crystal  space group  case  functional  result
TaB  Cmcm  Ta(4f7/2) photoemission peak  HSE06  core-level binding energy referenced to the Fermi level 22.52 eV
Sr2Nb5O9  P4/mmm  Sr(3d5/2) photoemission peak  HSE06  core-level binding energy referenced to the Fermi level 134.19 eV
YRh2Si2  I4/mmm  Y(3d) photoemission peak, reference: yttrium, in space group 194  r2SCAN  core-level binding energy referenced to the Fermi level 156.09 eV; core-level ΔE_b 0.29 eV; initial-state term of the binding energy shift ΔE_B -0.06 eV; screening correction to the initial-state core-level shift 0.35 eV
TiRu7O16  Immm  Ru(3d) photoemission peak, reference: ruthenium, in space group 194  r2SCAN  core-level binding energy referenced to the Fermi level 280.68 eV; core-level ΔE_b 0.68 eV; initial-state term of the binding energy shift ΔE_B 0.79 eV; screening correction to the initial-state core-level shift -0.11 eV
antiperovskite Ba3SnO  Pm-3m  Sn(3d) photoemission peak, reference: white tin, in space group 141  r2SCAN  core-level binding energy referenced to the Fermi level 484.00 eV; core-level ΔE_b -0.90 eV; initial-state term of the binding energy shift ΔE_B -1.23 eV; screening correction to the initial-state core-level shift 0.32 eV
MoAl12  Im-3  Al 2p3/2 core level  HSE06  core-level binding energy referenced to the Fermi level 72.41 eV
A15 Mo3Al  Pm-3n  Mo 3d5/2 core level  HSE06  core-level binding energy referenced to the Fermi level 226.56 eV
Ti2Ge3Si  C2221  Ge 3d core level, reference: germanium, in space group 227  r2SCAN  core-level binding energy referenced to the Fermi level 28.72 eV; core-level ΔE_b -0.64 eV; initial-state term of the binding energy shift ΔE_B -0.31 eV; screening correction to the initial-state core-level shift -0.34 eV
TaW  Fd-3m  W(4f7/2) photoemission peak  HSE06  core-level binding energy referenced to the Fermi level 30.39 eV
Hf5Ga2C3  R-3m  C(1s) photoemission peak, reference: graphite, in space group 194  r2SCAN  core-level binding energy referenced to the Fermi level 281.87 eV; core-level ΔE_b -2.53 eV; initial-state term of the binding energy shift ΔE_B -1.43 eV; screening correction to the initial-state core-level shift -1.10 eV
Mn2CoAl  F-43m  Al(2p) photoemission peak, reference: aluminium, in space group 225  r2SCAN  core-level binding energy referenced to the Fermi level 71.94 eV; core-level ΔE_b -0.76 eV; initial-state term of the binding energy shift ΔE_B -1.11 eV; screening correction to the initial-state core-level shift 0.36 eV
D88 Zr5Si3  -  Si(2p3/2) photoemission peak  HSE06  core-level binding energy referenced to the Fermi level 98.47 eV
Bi2SbTe3  P-3m1  Sb(3d) photoemission peak, reference: antimony, in space group 166  r2SCAN  core-level binding energy referenced to the Fermi level 528.20 eV; core-level ΔE_b 0.00 eV; initial-state term of the binding energy shift ΔE_B -0.22 eV; screening correction to the initial-state core-level shift 0.22 eV
Cu3Sn3S8  R-3m  Cu(2p) photoemission peak, reference: copper, in space group 225  r2SCAN  core-level binding energy referenced to the Fermi level 931.80 eV; core-level ΔE_b -0.90 eV; initial-state term of the binding energy shift ΔE_B -0.81 eV; screening correction to the initial-state core-level shift -0.10 eV
Pt3Si  Pnma  Si 2p core level, reference: silicon, in space group 227  r2SCAN  core-level binding energy referenced to the Fermi level 100.21 eV; core-level ΔE_b 1.42 eV; initial-state term of the binding energy shift ΔE_B 1.48 eV; screening correction to the initial-state core-level shift -0.06 eV
rock-salt ScS  Fm-3m  S(2p) photoemission peak, reference: 2H-TaS2, in space group 194  r2SCAN  core-level binding energy referenced to the Fermi level 163.15 eV; core-level ΔE_b 2.34 eV; initial-state term of the binding energy shift ΔE_B 2.04 eV; screening correction to the initial-state core-level shift 0.29 eV
Mg2Rh5GaB2  P4/mbm  Rh 3d core level, reference: rhodium, in space group 225  r2SCAN  core-level binding energy referenced to the Fermi level 307.14 eV; core-level ΔE_b -0.06 eV; initial-state term of the binding energy shift ΔE_B -0.47 eV; screening correction to the initial-state core-level shift 0.41 eV
VO2(M1)  P21/c  V(2p) photoemission peak, reference: vanadium, in space group 229  r2SCAN  core-level binding energy referenced to the Fermi level 513.11 eV; core-level ΔE_b 1.01 eV; initial-state term of the binding energy shift ΔE_B 1.78 eV; screening correction to the initial-state core-level shift -0.77 eV
epsilon1-Cu3Ge  Pmmn  Ge 3d core level, reference: germanium, in space group 227  r2SCAN  core-level binding energy referenced to the Fermi level 29.13 eV; core-level ΔE_b -0.23 eV; initial-state term of the binding energy shift ΔE_B 0.23 eV; screening correction to the initial-state core-level shift -0.46 eV
Ru2Si  Pnma  Si 2p core level, reference: silicon, in space group 227  r2SCAN  core-level binding energy referenced to the Fermi level 99.08 eV; core-level ΔE_b 0.29 eV; initial-state term of the binding energy shift ΔE_B 0.41 eV; screening correction to the initial-state core-level shift -0.12 eV
RhIn3  P42/mnm  In 3d core level, reference: indium, in space group 139  r2SCAN  core-level binding energy referenced to the Fermi level 444.19 eV; core-level ΔE_b 0.29 eV; initial-state term of the binding energy shift ΔE_B 0.19 eV; screening correction to the initial-state core-level shift 0.11 eV
NbPt3  P21/m  Pt(4f) photoemission peak, reference: platinum, in space group 225  r2SCAN  core-level binding energy referenced to the Fermi level 71.79 eV; core-level ΔE_b 0.72 eV; initial-state term of the binding energy shift ΔE_B 0.27 eV; screening correction to the initial-state core-level shift 0.45 eV
Ti3MoN4  Pm-3m  Mo(3d) photoemission peak, reference: molybdenum, in space group 229  r2SCAN  core-level binding energy referenced to the Fermi level 228.44 eV; core-level ΔE_b 0.54 eV; initial-state term of the binding energy shift ΔE_B 1.08 eV; screening correction to the initial-state core-level shift -0.54 eV
ordered In0.625Ga0.375  Cmmm  Ga(2p) photoemission peak, reference: gallium, in space group 64  r2SCAN  core-level binding energy referenced to the Fermi level 1116.41 eV; core-level ΔE_b 0.01 eV; initial-state term of the binding energy shift ΔE_B -0.01 eV; screening correction to the initial-state core-level shift 0.03 eV
LaTe2  Pma2  Te(3d) photoemission peak, reference: NiTe2, in space group 164  r2SCAN  core-level binding energy referenced to the Fermi level 572.50 eV; core-level ΔE_b -0.12 eV; initial-state term of the binding energy shift ΔE_B -0.65 eV; screening correction to the initial-state core-level shift 0.54 eV
AlB2-type CrB2  -  Cr(2p) photoemission peak, reference: chromium, in space group 229  r2SCAN  core-level binding energy referenced to the Fermi level 574.57 eV; core-level ΔE_b 0.31 eV; initial-state term of the binding energy shift ΔE_B -0.26 eV; screening correction to the initial-state core-level shift 0.56 eV
Pa2Ni3ZnGe4  P-4m2  Zn(2p) photoemission peak, reference: zinc, in space group 194  r2SCAN  core-level binding energy referenced to the Fermi level 1022.00 eV; core-level ΔE_b 0.20 eV; initial-state term of the binding energy shift ΔE_B 0.31 eV; screening correction to the initial-state core-level shift -0.11 eV
MnP-type PtGe  Pnma  Ge 3d core level, reference: germanium, in space group 227  r2SCAN  core-level binding energy referenced to the Fermi level 29.62 eV; core-level ΔE_b 0.26 eV; initial-state term of the binding energy shift ΔE_B 0.63 eV; screening correction to the initial-state core-level shift -0.37 eV
tetragonal MoO2  -  Mo(3d5/2) photoemission peak  r2SCAN+U  core-level binding energy referenced to the Fermi level 229.18 eV
omega-phase FeCu2Al7  -  Al(2p) photoemission peak, reference: aluminium, in space group 225  r2SCAN  core-level binding energy referenced to the Fermi level 72.50 eV; core-level ΔE_b -0.20 eV; initial-state term of the binding energy shift ΔE_B -0.40 eV; screening correction to the initial-state core-level shift 0.20 eV
TiNiPtZn  I-4m2  Ni(2p) photoemission peak, reference: NiAl, in space group 221  r2SCAN  core-level binding energy referenced to the Fermi level 852.69 eV; core-level ΔE_b -0.11 eV; initial-state term of the binding energy shift ΔE_B 0.19 eV; screening correction to the initial-state core-level shift -0.31 eV
Ta4N5  I4/m  Ta(4f7/2) photoemission peak  HSE06  core-level binding energy referenced to the Fermi level 23.99 eV